First-principles data

clean Si-Co-Si trilayer-terminated CoSi2(111), surface Co atom (bonded to 7 Si, and to S of the adsorbate; 0.3 Å below the adsorbate-free surface's top heavy atom) beside intact adsorbed BuSH, θ = 0.91 nm⁻² / r2SCAN ΔSCF on r2SCAN+rVV10 geometries (remark: its lab check passed, but had no case like this) / Co 2p3/2 CLS relative to the substrate component -0.15 eV / initial-state contribution to the Co 2p3/2 core-level shift relative to the substrate peak 0.04 eV / final-state term of ΔEB(Co 2p3/2) relative to the substrate peak -0.19 eV